a free-standing (101) film of 7 cation layers cut from polar orthorhombic (Pca21) Hf0.5Zr0.5O2, polar axis c, Hf and Zr in alternate planes, bare by r²SCAN on r²SCAN+rVV10 geometries (remark: not checked against measurements) => energy of the crystal that it was cut from relative to the bulk monoclinic (P21/c) phase 54.6 meV per cation, vacuum level at the polarization's positive face minus that at its negative face -1.92 eV
PH3 adsorbed on Si(100)-(2×1), with one H on each dimer atom, coverage 0.85 per nm², intact by CCSD(T)-corrected RPA+rSE//r²SCAN+rVV10 (remark: not checked against measurements) => adsorption energy (negative if bound) -0.24 eV
hydroxylated β-Ga2O3(010) slab carrying 5.8 bridging and 5.8 terminal OH groups per square nanometer, band of the bend of OH bonded to Ga (mixed with the bend of OH bonded to two Ga; the 3rd highest in wavenumber of 4 such; one mode per cell), 1.4 nm² supercell by PBEsol (remark: not checked against measurements) => infrared intensity (per cell, field normal to the surface) 0.4 km/mol
InF3(01-12), reaction In(acac)* + F* + Hacac(g) → In(acac)2* + HF(g) at a top In atom (originally bonded to 6 F), 1.17 nm² cell by ωB97M-V//r²SCAN+rVV10 (remark: not checked against measurements; a state may be metastable; crowded by its periodic images) => reaction energy of the ligand's uptake -0.02 eV
amorphous In-Ga oxide (In:Ga = 1:1), O atom (bonded to 3 In and 1 Ga; 3.30 Å from the defect) at an O vacancy holding one H (charge +1; as H on metal; the missing O was bonded to 1 In and 2 Ga; nearest metals Ga at 1.8 Å, Ga at 2.2 Å, In at 2.5 Å, Ga at 2.8 Å and In at 3.6 Å) by HSE06 on r²SCAN geometries (remark: such values missed their lab check; a learned potential made the glass) => quadrupole coupling C_Q of ¹⁷O 3.35 MHz
amorphous fluorinated silicon oxide (SiOF) with 7 at.% fluorine (simulation cell Si36F8O68), one He atom, most stable site in a single supercell, center 2.91 Å from the nearest unperturbed host atom, shortest guest–host distance d(He–O) = 2.92 Å, static by r²SCAN+rVV10 (remark: the glass is a bond-switching model) => harmonic wavenumber of the guest with the glass held still (highest mode) 140 cm-1, harmonic wavenumber of the guest with the glass held still (2nd highest mode) 100 cm-1, harmonic wavenumber of the guest with the glass held still (3rd highest mode) 70 cm-1
OH/NH-covered β-Si3N4(0001), with 6.0 OH nm⁻² and 6.0 NH nm⁻², inhibitor layer of trimethoxy(propyl)silane (bound by Si(nPr)(OMe)3 + H* → SiC5H13O2* + CH4O), 1.50 nm² surface unit cell by optB88-vdW//r²SCAN+rVV10 (remark: r2SCAN+rVV10 missed its lab check on layers' densities and losses; the slab has a lower form; this layer may not form) => reaction energy per added molecule (from 0 to 0.7 per nm²) -0.98 eV, reaction energy per added molecule (from 0.7 to 1.3 per nm²) -0.98 eV, reaction energy per added molecule (from 1.3 to 2 per nm²) -1.06 eV, reaction energy per added molecule (from 2 to 2.7 per nm²) 0.06 eV
CH3CH(CH3)O(a) → CH3C(CH3)O(a) + H(a) on the Ni(111) facet by r²SCAN+rVV10//rev-vdW-DF2 (remark: not checked against measurements) => reaction energy (each species adsorbed separately) 0.39 eV
H_i defect in amorphous In-Ga-Zn oxide, cation ratio In:Ga:Zn = 2:1:1, site-averaged value by HSE06 (remark: a learned potential made the glass; not checked against measurements; the RPA puts such levels lower in energy; some of its traps are shallow in r2SCAN, and may ionise in a larger cell) => transition level below conduction band (+1/-1) -0.77 eV, transition level below conduction band (+1/-1, after any downhill hop at each charge) -0.79 eV
Si(OH)3–OSi(OH)3 + H3O⁺(aq) (Si–O acid hydrolysis, SiO2 cluster model), no further explicit waters, etchant at 1 mol/L, associative path by ωB97M-V/SMD//B3LYP-D4 (remark: this method missed its lab check; with so few waters the separated reactants lie too high, so the etchant seems too reactive) => gas-phase electronic part of the Gibbs energy barrier at 25 °C 47.1 kJ/mol, continuum solvation part of the Gibbs energy barrier at 25 °C 49.9 kJ/mol, zero-point part of the Gibbs energy barrier at 25 °C -8.3 kJ/mol, thermal enthalpy part of the Gibbs energy barrier at 25 °C 2.3 kJ/mol, entropic (-TΔS) part of the Gibbs energy barrier at 25 °C -3.2 kJ/mol
e + TaOCl → Cl + TaO+ + 2e (dissociative ionization, gas phase) by B2GP-PLYP-D3(BJ)//ωB97X-D3(BJ) (remark: not checked against measurements; a ground state's spin is unsure; lacks the spin-orbit correction) => thermochemical threshold energy at 0 K 12.34 eV
gaseous ScMe⁻, doublet, anion of: methylscandium by ωB97X-D3(BJ) => Hirshfeld charge on the Sc atom -0.54 e, Hirshfeld charge on the methyl ligand -0.46 e, Hirshfeld spin population on the Sc atom 0.99, Hirshfeld spin population on the methyl ligand 0.01
α-cristobalite SiO2(101) surface with 4.9 single silanol groups per nm², band of the Si-O stretch of OH bonded to Si (mixed with the bend of OH bonded to Si; motion of the slab's own bonds; the lower in wavenumber of 2 such; one mode per cell) at the reacting site after the step O-H* + MoOCl4 → O-MoOCl3* + HCl, 1.6 nm² supercell by r²SCAN+rVV10 (remark: the product may have lower forms; less sure, as it couples to atoms that were held) => share of the named motion in the band 45 %
BBr3 + SiCl2 → BBr2SiBrCl2 (insertion, gas phase) by transition-state theory with Eckart tunneling on ωB97M-V//ωB97X-D3(BJ) (remark: this method missed its lab check on rates; overstated, as the saddle lies below the reactants; may be far slower at low pressure) => log10 of the reaction probability per collision (100 °C, high-pressure limit) -4.7, log10 of the reaction probability per collision (200 °C, high-pressure limit) -4.8, log10 of the reaction probability per collision (300 °C, high-pressure limit) -4.9, log10 of the reaction probability per collision (400 °C, high-pressure limit) -4.9
gas-phase dissociative electron attachment e⁻ + Re(O)Me → ReMe⁻ + O by PBE0-D3(BJ)//ωB97X-D3(BJ) (remark: not checked against measurements; includes a large, rough spin-orbit shift) => thermochemical threshold energy at 0 K 5.89 eV
wurtzite ZnO with uncompensated vacancies on 6.25% of the O sites, stress-free, Zn48O45 cell by r²SCAN+rVV10 => mean Born effective charge of Zn (perpendicular to c) 2.03 e, mean Born effective charge of Zn (along c) 2.09 e, mean Born effective charge of O (perpendicular to c) -2.17 e, mean Born effective charge of O (along c) -2.23 e